Relaxed structures from a DFT study of a free-standing (001) film of 6 cation layers cut from polar orthorhombic (Pca21) Hf0.5Zr0.5O2; polar axis c, Hf and Zr in alternate planes, at +1.5% biaxial strain, with 1 × (OH⁻ added on the positive face and H⁺ added on the negative face) per 27 Å² cell

They can include metastable forms, forms that only their symmetry keeps from distorting, and reference structures, such as a clean host or a free molecule. Many lattices were held, and may come from another functional. Learned potentials proposed many of the starting structures, and made any amorphous part.

A film (2 H, 6 Hf, 25 O and 6 Zr atoms), relaxed in r2SCAN+rVV10:
39
Lattice="5.1137 0 0 -0.0016 5.3276 0 0 0 29.7" pbc="T T F"
H 1.435 2.033 7.001
O 2.137 1.364 7.14
O 0.308 3.392 7.789
O 4.486 0.581 8.241
Zr 3.775 2.397 8.392
Hf 1.168 5.171 8.447
O 2.681 3.949 9.349
O 2.223 1.272 9.65
O 0.4 4.684 10.343
O 4.587 2.105 10.365
Hf 3.707 0.209 10.781
Zr 1.349 2.836 10.84
O 2.759 4.091 11.975
O 2.349 1.398 12.095
O 4.72 0.659 12.675
O 0.439 3.325 12.749
Zr 3.775 2.479 13.292
Hf 1.362 5.154 13.296
O 2.761 3.922 14.514
O 2.352 1.228 14.568
O 4.72 1.974 15.176
O 0.372 4.648 15.157
Hf 3.734 0.168 15.785
Zr 1.381 2.836 15.775
O 2.732 4.118 17.018
O 2.369 1.424 17.082
O 4.74 0.675 17.634
O 0.388 3.356 17.658
Zr 3.833 2.449 18.337
Hf 1.344 5.157 18.268
O 2.721 3.925 19.458
O 2.314 1.208 19.572
O 4.746 1.925 20.23
O 0.271 4.583 20.185
Hf 3.578 0.075 20.776
Zr 1.494 2.884 20.761
O 2.599 4.124 21.938
O 2.536 1.505 22.082
H 2.97 2.104 22.699
